{"compound": "atomic N adsorbed on α-cristobalite SiO2(101) with 4.9 single silanols per nm²", "system": "coverage 0.61 per nm², reacted: NH (with H from the surface, on O)", "method": "RPBE-D3//r²SCAN+rVV10", "remark": "the same calculation in r2SCAN+rVV10 missed its lab check; other products may be lower", "adsorption energy of the reacted state relative to the gas-phase molecule (negative if exothermic) [eV]": -1.89}
{"compound": "MoO2Cl2 adsorbed on Si(100)-(2×1) with one OH and one H per dimer, all OH on the same side of the row", "system": "coverage 0.85 per nm², reacted: 1 of its O on 1 Si, its Mo on 1 Si, inserted into a surface bond, and in the surface 1 Si-Si bond opened", "method": "HSE06-D3//r²SCAN+rVV10", "remark": "not checked against measurements; other products may be lower", "adsorption energy of the reacted state relative to the gas-phase molecule (negative if exothermic) [eV]": -1.59}